r²SCAN+rVV10 run on SnS-type SnTe monolayer, at -2% strain along the armchair axis with the other axis held, uniform polarization reversal at fixed lattice, s is the path length over all atoms (remark: not checked against measurements) finished: E_rel at s = 0.03 Å (reference: s = 0) = 0.2 meV per 4-atom cell, E_rel at s = 0.08 Å (reference: s = 0) = 0.7 meV per 4-atom cell, E_rel at s = 0.13 Å (reference: s = 0) = 0.9 meV per 4-atom cell, E_rel at s = 0.16 Å (reference: s = 0) = 0.9 meV per 4-atom cell, E_rel at s = 0.2 Å (reference: s = 0) = 0.6 meV per 4-atom cell